Within DFT (r2SCAN), an O atom (bonded to 2 In and 1 Ga; 2.97 Å from the defect) at interstitial H (charge -1; as a hydroxyl; nearest metals Zn at 2.6 Å, In at 2.8 Å, Ga at 2.9 Å, Ga at 2.9 Å and In at 3.1 Å) in amorphous InGaZnO4 with a low mass density of 5.53 g cm⁻³ (remark: not checked against measurements; a learned potential made the glass; it may ionize in a larger cell; metals trap two of the electrons, and in HSE06 such forms are almost never as stable as charge +1; without the cell's charged background, about 0.2 eV higher per unit of positive charge; with the core hole its sign may differ) is found to have an initial-state O 1s binding energy relative to the average for oxygen in the defect-free film of -0.12 eV and an O 1s binding energy shift without final-state effects, relative to the same atom in the absence of the defect of -0.08 eV.